DFT results

## 2H-tungsten(IV) selenide, N(Se)-Nb(W) complex, 2H structure with measured lattice constants, Cs-symmetric defect in charge state -1
DFT-HSE06 results
⟨d(N–W)⟩ over 2 W neighbors of the defect N: 1.989 Å